First-principles data

We ran PBEsol ΔSCF on r2SCAN+rVV10 geometries on a surface Pt atom (bonded to 9 Pt, and to Cl of the adsorbate; 0.1 Å above the adsorbate-free surface's top heavy atom) beside intact adsorbed MoO2Cl2 on bare Pt(111) (coverage 0.94 per nm²) (remark: its lab check passed, but had no case like this; partly dissociated, with a bond stretched by over 18%) and found that its core-level Pt 4f7/2 binding energy (from the Fermi level, calibrated to one measured line) is 71.22 eV and its core-level Pt 4f7/2 binding-energy shift (relative to the substrate's own line) is 0.16 eV.